Calculated properties

Crystal  Space group  System  Method  Remark  Result
In3Fe6LiSb3  P-6m2  -  PBE  -  DOS within ~0.4 eV of E_F 0.663 states/eV per atom; spin polarization near the Fermi level -32.69 %; maximum local spin moment 2.246 μ_B
orthorhombic PtSi  Pnma  -  PW91  -  DOS within ~0.4 eV of E_F 0.255 states/eV per atom
AlB5N5P  P3m1  -  PBE+D3(BJ)  -  DOS within ~0.4 eV of E_F 0.279 states/eV per atom
LiNbO2 (lithium niobite)  P3m1  -  PBE  -  DOS within ~0.4 eV of E_F 0.266 states/eV per atom; total energy with respect to the P63/mmc-ordered phase 262.6 meV/atom
Al4Ti8CN3  P-3m1  +2% biaxial strain in the (0001) plane, other dimensions held  r2SCAN  -  DOS within ~0.4 eV of E_F 0.440 states/eV per atom; strain energy per atom 12.06 meV/atom; average of the two in-plane principal stresses (tension taken as positive) 7.164 GPa
Al6N5P  P3m1  +1% biaxial strain in the (0001) plane  PBEsol  -  DOS within ~0.4 eV of E_F 0.062 states/eV per atom; strain energy per atom 2.317 meV/atom; average of the two in-plane principal stresses (tension taken as positive) 3.025 GPa
Ti2ZrNbO8  P-4m2  -  r2SCAN  doubtful  DOS within ~0.4 eV of E_F 0.303 states/eV per atom; spin polarization near the Fermi level 87.26 %
Ni5PtFe2  Pmm2  +1% uniaxial strain along [001]  PBEsol  -  DOS within ~0.4 eV of E_F 0.907 states/eV per atom; spin polarization near the Fermi level -54.78 %; maximum local spin moment 2.912 μ_B; strain energy per atom 0.650 meV/atom; uniaxial stress (+ tensile, − compressive) 1.817 GPa
LaFeS3  R3m  -  PBE  -  DOS within ~0.4 eV of E_F 0.582 states/eV per atom; maximum local spin moment 2.770 μ_B
ordered Sn0.5Ge0.5Te2  Cmc21  +1.5% biaxial strain in the (010) plane  LDA (VWN)  -  DOS within ~0.4 eV of E_F 0.467 states/eV per atom
Mn2Ti Laves phase  -  +3% uniaxial strain along [1-100]  rSCAN  -  DOS within ~0.4 eV of E_F 1.188 states/eV per atom
TaNb2GeO8  Pmm2  at 2 GPa  PBEsol  -  DOS within ~0.4 eV of E_F 0.362 states/eV per atom
Ti3W2VN6  Amm2  -  PBE  -  DOS within ~0.4 eV of E_F 0.425 states/eV per atom
MoWP2I2  Pmc21  at 1 GPa  rev-vdW-DF2  -  DOS within ~0.4 eV of E_F 0.597 states/eV per atom
AlGaBAs3  P63mc  -  vdW-DF-C09  -  DOS within ~0.4 eV of E_F 0.358 states/eV per atom
Cu2Zn3O4Cl2  I4/mmm  -  rev-vdW-DF2  -  DOS within ~0.4 eV of E_F 0.174 states/eV per atom